Computed values

When one NO molecule in SiO₂ glass with six Si atoms per OH group (represented by Si₃₆O₇₅H₆) (at one cell's bottleneck, centred 2.35 Å from the nearest atom of the undisturbed glass, closest contact N to O 2.58 Å) is calculated with rev-vdW-DF2 on r2SCAN+rVV10 geometries (remark: not checked against measurements; the glass is a bond-switching model; the search can miss sites where the gas takes an electron or reacts), the activation energy for permeation, from the gas phase to the top of the easiest path through the glass is 0.21 eV and the overall diffusion barrier along the optimal minimum-energy path (MEP) through the glass, referenced to the lowest-energy site is 0.57 eV.